DFT results

Task: estimate the r²SCAN+D3(BJ) result for Se substituting for I (site 2 of 2) in beta-BiI (C2/m) (1 in 12) (remark: doubtful).
Answer: total magnetic moment per cell 0.000 Bohr magnetons and largest single-site spin moment (m_max) 0.000 Bohr magnetons